transition-state theory on optB88-vdW//r2SCAN+rVV10 run on W(110) surface covered by half a monolayer of oxygen on triply coordinated sites in a (2×1) pattern, MoO2Cl2 adsorbed on a full inhibitor layer of (dimethylamino)trimethylsilane (bound by SiMe3(NMe2) → SiC3H9* + C2H6N*; 1.2 per nm²), at a gas pressure of 10 Pa, in a 1.70 nm² simulation cell (remark: not checked against measurements; with estimated vibrations) finished: common logarithm of the fraction of sites occupied by the intact molecule at equilibrium at 400 °C, disregarding reactions = -0.9
transition-state theory on optB88-vdW//r2SCAN+rVV10 run on bare (111) face of copper, tetraisopropoxohafnium adsorbed on a full inhibitor layer of acetic acid (bound by AcOH → C2H3O2* + ½ H2; 6.7 per nm²), 1.48 nm² supercell (remark: not checked against measurements; with estimated vibrations) finished: Arrhenius parameter E_a of molecular desorption at 250 °C = 0.96 eV, log10 of the rate constant for non-dissociative desorption in s⁻¹ at 150 °C = 8.4, log10 of the rate constant for non-dissociative desorption in s⁻¹ at 250 °C = 10.6, log10 of the rate constant for non-dissociative desorption in s⁻¹ at 350 °C = 12.1
transition-state theory on optB88-vdW//r2SCAN+rVV10 run on OH-covered m-HfO2(-111) (terminal hydroxyls: 2.3 nm⁻², bridging hydroxyls: 2.3 nm⁻²), MoO2Cl2 adsorbed on a full inhibitor layer of (dimethylamino)trimethylsilane (bound by SiMe3(NMe2) + H* → SiC3H9* + C2H7N; 3.1 per nm²), less one molecule per cell,, at a gas pressure of 10 Pa, in a 1.31 nm² simulation cell (remark: not checked against measurements; the reference layer relaxed to a lower form; with estimated vibrations) finished: common logarithm of the fraction of sites occupied by the intact molecule at equilibrium at 400 °C, disregarding reactions = -0.8
transition-state theory on r2SCAN+rVV10 run on clean (100) surface of TiN, reaction Ru(EtCp)2 → C14H17Ru* + H* (by C-H scission, on the surface's metal atoms; Ru(EtCp)2 = bis(ethylcyclopentadienyl)ruthenium) at a full inhibitor layer of p-toluidine (bound by toluidine → C7H8N* + ½ H2; 5.6 per nm²), less one molecule per cell,, at a gas pressure of 10 Pa, in a 1.78 nm² simulation cell (remark: not checked against measurements; from a constrained structure, not a true saddle; with estimated vibrations) finished: E_a(from adsorbed state, 250 °C) in the Arrhenius rate law = 4.03 eV, log10 of the attempt frequency for reaction from the adsorbed state in s⁻¹ at 250 °C = 13.5, log10 of the rate constant from the adsorbed state in s⁻¹ at 250 °C = -25.3, log10 γ (γ = reaction probability per collision) at 250 °C = -37.6
rev-vdW-DF2//r2SCAN+rVV10 run on amorphous SiO2 with 4.1 OH/nm², reaction O-[C3H9Si]* + TiBr4 → O-TiBr3* + [C3H9Si]Br at a full inhibitor layer of (dimethylamino)trimethylsilane (bound by SiMe3(NMe2) + H* → SiC3H9* + C2H7N; 2.8 per nm²), less one molecule per cell,, 1.45 nm² supercell (remark: not checked against measurements; one patch of a glass that a learned potential made; the slab has a lower form) finished: saddle-point energy relative to the isolated reactants = 1.69 eV, activation barrier relative to the adsorbed state = 2.13 eV, ΔE_r for forming the adsorbed products from the non-interacting reactants = 0.35 eV, ΔE, separated reactants → separated products = 0.25 eV
transition-state theory on r2SCAN+rVV10 run on bare Ru(0001), tetrakis(dimethylamido)hafnium adsorbed on a full inhibitor layer of butyl(dimethylamino)dimethylsilane (bound by SiMe2(nBu)(NMe2) → SiC8H20N* + ½ H2; 1.9 per nm²), less one molecule per cell,, 1.57 nm² cell, gas at 10 Pa (remark: not checked against measurements; the inhibitors move aside, over an unknown barrier; with estimated vibrations) finished: common logarithm of the fraction of sites occupied by the intact molecule at equilibrium at 250 °C, disregarding reactions = 0.0
transition-state theory on HSE06-D3(BJ)//r2SCAN+rVV10 run on β-Si3N4(0001) with 6.0 OH and 6.0 NH per nm², carrying the product of O-H* + RuCp2 → O-Ru(C5H5)* + CpH, H2 adsorbed, at a gas pressure of 10 Pa, in a 1.50 nm² simulation cell (remark: not checked against measurements; the slab has a lower form) finished: common logarithm of the fraction of sites occupied by the intact molecule at equilibrium at 250 °C, disregarding reactions = -4.9
r2SCAN+rVV10 run on CoSi2(111) (bare, Si-Co-Si termination), reaction HfCl4 → HfCl3* + Cl* at a full inhibitor layer of butanethiol (bound by BuSH → C4H9S* + H*; 3.6 per nm²), 1.10 nm² supercell (remark: not checked against measurements) finished: ΔE_r for forming the adsorbed products from the non-interacting reactants = 0.14 eV